Calculated properties

At the B2GP-PLYP-D3(BJ)//ωB97X-D3(BJ) level, the gas-phase dissociative ionization e⁻ + MnCp(CO)(NCMe) → MnCp(CO) + MeCN⁺ + 2 e⁻ (NCMe: acetonitrile) (remark: not checked against measurements; a ground state's spin is unsure; spin-contaminated) shows a thermochemical threshold Eth(0 K) of 12.70 eV.